First-principles data

At the r2SCAN on r2SCAN+rVV10 geometries level, an N atom (in a molecule with no bond to the surface; bonded to H and 2 C) of intact adsorbed pyrrole on clean (111) surface of copper (surface coverage 1.14 nm⁻²) shows a ground-state QTAIM charge of N of -1.36 e.

At the r2SCAN on r2SCAN+rVV10 geometries level, an N atom (in Cl2H2NV; bonded to 2 H and V; donating an H bond to O) of the adsorbed product of the step O-VCl3* + NH3 → O-VCl2(NH2)* + HCl (earlier: VCl4 binds at O-H and loses Cl as HCl) on α-cristobalite SiO2(101) with 4.9 single silanols per nm² (coverage 0.61 per nm²) (remark: the product may have lower forms) shows a ground-state QTAIM charge of N of -1.23 e, a N Bader charge (core-hole state, incl. hole charge) of -1.20 e and a change in adsorbate Bader electron population from the ground state to the core-hole state (overestimates electron transfer) of 0.20.

According to DFT-r2SCAN, a nearest-neighbor Ca_{Ga}–Gaᵢ pair in GaN (in the q = 0 charge state) has a QTAIM charge of a single N atom 4.6 Å away from the defect centre of -1.61 e.

According to DFT-r2SCAN, the bound N–vacancy pair, with the vacancy on the Nb site, in NbC (Fm3̄m, #225) (5-fold Nb-coordinated N, matrix C moved away from the lattice positions) has a partial charge on nitrogen from Bader analysis of -1.60 e and a N Bader volume of 11.8 Å³.

At the r2SCAN on r2SCAN+rVV10 geometries level, an N atom (in C9H24HfN3; bonded to 2 C and Hf, and to Al of the surface; one of 2 alike) of reacted Hf(NEtMe)4 (split into C9H24HfN3 (on Al and N) and C3H8N (on Al)) on bare AlN(10-10) (coverage 0.59 per nm²) (remark: other products may be lower) shows a ground-state QTAIM charge of N of -1.44 e, a N Bader charge (core-hole state, incl. hole charge) of -1.29 e, a change in adsorbate Bader electron population from the ground state to the core-hole state (overestimates electron transfer) of 0.21 and an initial-state ΔBE(N 1s) range across like atoms (max − min) of 0.10 eV.

At the r2SCAN on r2SCAN+rVV10 geometries level, an N atom (in a molecule with no bond to the surface; bonded to C and N; accepting 2 H bonds from O) of intact adsorbed 1,2,4-triazole on hydroxylated α-Al2O3(0001), with 15.3 bridging OH per nm² (coverage 0.73 per nm²) shows a ground-state QTAIM charge of N of -0.77 e, a N Bader charge (core-hole state, incl. hole charge) of -0.76 e and a change in adsorbate Bader electron population from the ground state to the core-hole state (overestimates electron transfer) of 0.09.

According to r2SCAN on r2SCAN+rVV10 geometries, an N atom (bonded to 2 C and Zr; one of 2 alike) of intact adsorbed Zr(NMe2)4 on F-terminated m-HfO₂(1̄11) (18.3 F nm⁻²) (surface coverage 0.76 nm⁻²) (remark: the surface is metastable, as it has a lower form; a bond of the surface opens) has a ground-state QTAIM charge of N of -1.28 e, a N Bader charge (core-hole state, incl. hole charge) of -1.19 e, a change in adsorbate Bader electron population from the ground state to the core-hole state (overestimates electron transfer) of 0.14 and an initial-state ΔBE(N 1s) range across like atoms (max − min) of 0.23 eV.

At the r2SCAN on r2SCAN+rVV10 geometries level, an N atom (bonded to 2 C and Hf; one of 4 alike) of intact adsorbed Hf(NEtMe)4 on Si(100)-(2×1), with one OH and one H on each dimer, and every OH on the same side of the row (coverage 0.42 per nm²) (remark: the surface is metastable, as it has a lower form; at best metastable, as a reacted form is lower) shows a ground-state QTAIM charge of N of -1.27 e, a N Bader charge (core-hole state, incl. hole charge) of -1.20 e, a change in adsorbate Bader electron population from the ground state to the core-hole state (overestimates electron transfer) of 0.11 and an initial-state ΔBE(N 1s) range across like atoms (max − min) of 0.42 eV.

According to r2SCAN on r2SCAN+rVV10 geometries, an N atom (in C9H17N2Zr; bonded to 2 C and Zr, and to Ge of the surface) of the adsorbed product of the step ZrCp(NMe2)3 → Zr(C5H5)(NMe2)2* + NMe2* on clean (100) surface of germanium with p(2×2) ordering of buckled dimers (surface coverage 0.78 nm⁻²) (remark: the product may have lower forms) has a ground-state QTAIM charge of N of -1.32 e, a N Bader charge (core-hole state, incl. hole charge) of -1.23 e and a change in adsorbate Bader electron population from the ground state to the core-hole state (overestimates electron transfer) of 0.34.

According to r2SCAN on r2SCAN+rVV10 geometries, an N atom (in N2, which has no bond to the surface; bonded to N; one of 2 alike) of reacted N2O (split into N2 (with no bond to the surface) and O (on Si)) on uncovered (100) face of Si₀.₅Ge₀.₅, reconstructed into asymmetric dimers with primitive (2×2) periodicity (surface coverage 0.82 nm⁻²) (remark: one random arrangement of the alloy; other products may be lower; less sure, as electrons probably drifted into a level that the hole pulls down; a charge-transfer final state, so the main line may lie higher) has a N Bader charge (core-hole state, incl. hole charge) of -0.59 e and a change in adsorbate Bader electron population from the ground state to the core-hole state (overestimates electron transfer) of 0.66.

At the r2SCAN on r2SCAN+rVV10 geometries level, an N atom (in C4H10N; bonded to 2 C, and to Ti of the surface) of the adsorbed product of the step SiH2(NEt2)2 → SiH2(NEt2)* + NEt2* on clean TiN(100) surface (surface coverage 0.86 nm⁻²) (remark: the program warned about the relaxation's electronic state; the product may have lower forms; the hole is probably overscreened in this small cell) shows a N Bader charge (core-hole state, incl. hole charge) of -1.19 e and a change in adsorbate Bader electron population from the ground state to the core-hole state (overestimates electron transfer) of 0.53.

According to DFT-r2SCAN, an additional N atom in a-Al₆₀Ti₄₀ (in one cell, at the most stable site, with nearby atoms Ti 1.98, Ti 2.00, Al 2.10, Ti 2.10, Ti 2.15, Ti 2.18 Å away) (remark: a learned potential made the glass) has a N net atomic charge (Bader partitioning) of -2.02 e, a rough estimate of the partial volume of nitrogen of 2.6 Å³, a ΔM_cell on adding N of 1.04 μ_B and a max. displacement u_max of the host atoms (reached by Ti) of 0.29 Å.

According to DFT-r2SCAN, a nearest-neighbor Si_{B}–V_{N} pair in h-BN (P6₃/mmc, #194) (using measured cell parameters, net charge -2) has a QTAIM charge of a single N atom 1.9 Å away from the defect centre of -2.21 e, a QTAIM charge of a single B atom 1.9 Å away from the defect centre of 0.80 e, a QTAIM charge of a single B atom 2.0 Å away from the defect centre of 0.80 e, a QTAIM charge of a single N atom 2.0 Å away from the defect centre of -2.20 e, a QTAIM charge of a single B atom 2.3 Å away from the defect centre of 1.70 e and an average partial charge from Bader analysis of 2 boron atoms 2.7 Å away from the defect center of 2.21 e.

According to DFT-r2SCAN, an N atom (bonded to 4 Ti at 1.95 to 2.04 Å; 2.8 Å from the defect's centre; in the electrode's outer plane) at interstitial O (1.8 Å into the amorphous Ta2O5 from the electrode's outer plane) in a stack of amorphous Ta₂O₅ capacitor with TiN(001) electrodes and 5.2 excess O atoms per nm² (remark: one small model of the interface; includes a wider rearrangement of the stack; atoms move off their sites) has a ground-state QTAIM charge of N of -1.51 e.

At the r2SCAN on r2SCAN+rVV10 geometries level, an N atom (bonded to 2 C and Mo) of intact adsorbed Mo(NtBu)2(NMe2)2 on clean (0001) surface of ruthenium (surface coverage 0.63 nm⁻²) (remark: partly dissociated, with a bond stretched by over 18%) shows a ground-state QTAIM charge of N of -1.20 e, a N Bader charge (core-hole state, incl. hole charge) of -1.17 e and a change in adsorbate Bader electron population from the ground state to the core-hole state (overestimates electron transfer) of 0.78.

At the r2SCAN on r2SCAN+rVV10 geometries level, a surface N atom (bonded to 5 Ta, and to Ta of the adsorbate; 0.6 Å below the adsorbate-free surface's top heavy atom) beside intact adsorbed TaCl5 on distorted cubic TaN(100) without adsorbates (surface coverage 0.65 nm⁻²) (remark: the thin slab distorts; the surface is metastable, as it has a lower form) shows a ground-state QTAIM charge of N of -1.79 e and a N Bader charge (core-hole state, incl. hole charge) of -1.48 e.

At the DFT-r2SCAN level, an extra N atom in amorphous Ti37Al27C36 (in one cell, at the most stable site, with nearby atoms Al 2.06, Ti 2.06, Ti 2.09, Ti 2.09, Ti 2.10, Ti 2.14 Å away) (remark: a most stable site has a host atom moved to another place, and a lower one may have been missed; a learned potential made the glass) shows a N net atomic charge (Bader partitioning) of -1.95 e, a rough estimate of the partial volume of nitrogen of 4.5 Å³ and a max. displacement u_max of the host atoms (reached by C) of 2.96 Å.

At the DFT-r2SCAN level, diffusion of interstitial N in WSi₂ (I4/mmm, #139) (highest saddle point for diffusion in the (001) plane, N coordinated by 2 Si and 2 W) shows a partial charge on nitrogen from Bader analysis of -1.97 e and a N Bader volume of 9.8 Å³.

At the r2SCAN on r2SCAN+rVV10 geometries level, an N atom (bonded to 2 C and Si, and to Si of the surface) of intact adsorbed SiH3(NMe2) on bare NiSi (010) substrate (Pnma axes, b < a, c) (surface coverage 0.89 nm⁻²) (remark: the thin slab distorts; the surface is metastable, as it has a lower form) shows a ground-state QTAIM charge of N of -1.62 e, a N Bader charge (core-hole state, incl. hole charge) of -1.40 e and a change in adsorbate Bader electron population from the ground state to the core-hole state (overestimates electron transfer) of 0.54.

At the DFT-r2SCAN level, an added N atom (bonded to 1 Ti at 1.78 Å and 2 Zr at 2.09 to 2.15 Å; 2.0 Å into the amorphous ZrO2 from the electrode's outer plane) at N on O's site (2.0 Å into the amorphous ZrO2 from the electrode's outer plane) in a stack of amorphous ZrO₂ capacitor with TiN(001) electrodes and 5.2 excess O atoms per nm² (remark: one small model of the interface) shows a ground-state QTAIM charge of N of -1.46 e and an on-site electron population difference, core-hole state minus ground state, in bands within ~1 eV of E_F of 0.00.

According to r2SCAN on r2SCAN+rVV10 geometries, an N atom (in C4H12InN2; bonded to 2 C and In, and to Zn of the surface) of the adsorbed product of the step O-H* + In(NMe2)3 → O-In(NMe2)2* + HNMe2 on hydroxylated wurtzite ZnO(0001) surface with 5.6 OH per nm² in bridge sites (surface coverage 0.92 nm⁻²) (remark: the slab has an unscreened polarization field; the product may have lower forms) has a ground-state QTAIM charge of N of -1.23 e, a N Bader charge (core-hole state, incl. hole charge) of -1.19 e and a change in adsorbate Bader electron population from the ground state to the core-hole state (overestimates electron transfer) of 0.28.